Computed values

Task: estimate the PET-OMat-S (machine-learned potential) result for NaSmS2 in P4/mmm.
Answer: formation energy -1.72 eV/atom

Q: What does DFT (PBEsol) give for Co3NiGe2 in Pm (+1.5% shear deformation between [100] and [010])?
A: The net magnetic moment μ is 0.26 μB per atom.